DFT results

Crystal, Symmetry, Functional, Remark, Energy of mixing from KV2Cl6 and KV2Br6 in the P-31m structure [meV/atom]
KV2Br5Cl, Cm, DFT (LDA), doubtful: it includes the strain energy of another functional's geometry, -0.438